DFT results

According to PET-MAD-S 1.6 (machine-learned potential), a neutral Zn vacancy (site 2 of 2) in CuZn2GaSe4 (R3m) (32-atom cell, from the pure elements) has a defect formation enthalpy ΔH_f of 0.6 eV.
According to r2SCAN+rVV10, MgPt6Bi (P4/mmm) has a DOS within ~0.4 eV of E_F of 0.495 states/eV per atom.
According to rMS-RPBEl, the (001) surface of Ra2PdO3 (Immm) (20.2 Å film) has an IP of 1.8 eV.
At the HSE06 level, a (110)-oriented slab of RuCo2Al (ca. 8 Å thick, outermost aluminum exchanged for gallium) (remark: doubtful) shows a WF of 4.8 eV.
At the r2SCAN+SOC level, orthorhombic Hf3TiBi4 (Pmmn) (remark: doubtful: it includes the strain energy of another functional's geometry) shows an E_form of -0.2 eV atom⁻¹.
According to PBEsol, the (110) surface of Rb4GaI5 (I4) (15.9 Å film) has a γ_surf of 0.1 J/m².
At the PBEsol level, triclinic Fe4Pt3Pd (P-1) shows a DOS within ~0.4 eV of E_F of 0.765 states/eV per atom, a spin polarization near E_F of -33.83 % and a maximum local spin moment of 2.935 μB.
At the MACE-MPA-0 (machine-learned potential) level, rhombohedral K5LiSbAs (R3m) shows an incompressibility of 15 GPa.
According to r²SCAN, a substitutional In impurity at the Hg site in triclinic HgGa2S2Se2 (P1) (1 of 5 replaced) has an a-axis lattice constant of 5.748 Å, a cell length b of 5.787 Å, a lattice constant c of 6.579 Å, a ⟨d_NN⟩ (dopant site, 4-fold coordination) of 2.622 Å and a volume change per atom of 1.475 %.
At the optB88-vdW level, tetragonal Au4InSnSb2 (I4/mmm) (remark: doubtful: it includes the strain energy of another functional's geometry) shows an E_form of 0.0 eV atom⁻¹.
According to LDA, Ga substituting for C in CN (Pnnm) (1 in 32) has a cell spin magnetic moment of 0.925 μB and a maximum local spin moment of 0.155 μB.
At the HSEsol level, a (110)-oriented slab of Mg2AuAg (ca. 9 Å thick, outermost silver exchanged for palladium) (remark: doubtful) shows a DOS within ~0.2 eV of E_F of 0.331 states/eV per atom.
At the r2SCAN+D3(BJ) level, a (11-20)-oriented surface of hexagonal SrHOBr (P63mc) (film thickness 10.4 Å) shows an electron affinity of 1.3 eV.
At the r²SCAN level, a (100)-oriented surface of orthorhombic Ta2InSe2S2 (Imm2) (film thickness 6.8 Å) shows an electron affinity of 4.4 eV.
At the r²SCAN level, a (100) film of ZrTiAs (about 8 Å thick, with Ta for the outermost Ti) shows a WF of 3.9 eV.
According to HSE06, a (010)-oriented surface of monoclinic Ca2LaTaO6 (C2/m) (film thickness 11.7 Å) has an electron affinity of 2.1 eV.